## Ca1 Ni1 Si2 (Cmcm)
r²SCAN results
bulk modulus: 102 GPa

## WRe3Fe4P4 (Pmc21)
r²SCAN results
D_calc: 12.90 g cm⁻³
E_coh: 5.50 eV per atom
density of states at the Fermi level: 0.341 per eV per atom